The reaction SiCl4(g) + H* → SiCl3* + HCl(g) (exchange with a surface group; the two bonds swap partners) at a surface Si atom at a step's edge on stepped Si(001)-2x1:H surface, SB steps, no rebonding at the edge (4.73 nm² slab cell) was studied in r²SCAN+rVV10, where its TS distance between the two Si atoms that become bonded equals 2.70 Å, its d(Cl–H) at the TS (bond formed) equals 1.75 Å, its TS bond length of the Si–Cl bond that is cleaved equals 2.69 Å, its TS bond length of the Si–H bond that is cleaved equals 1.81 Å and its lower bound on the magnitude of the imaginary frequency at the transition state equals 734 cm⁻¹.
Within r²SCAN+rVV10, the reaction SiHCl3(g) → SiHCl2* + Cl* (dissociative adsorption) at the two atoms of one dimer (bare Si and bare Si) on Si(001)-2×1 with H background coverage around the reaction site and one C surface atom at the nearest like site not bonded to that site (2.36 nm² slab cell) is found to have a TS distance between the two Si atoms that become bonded of 3.13 Å, a d(Cl–Si) at the TS (bond formed) of 2.46 Å, a TS bond length of the Si–Cl bond that is cleaved of 2.15 Å and a lower bound on the magnitude of the imaginary frequency at the transition state of 108 cm⁻¹.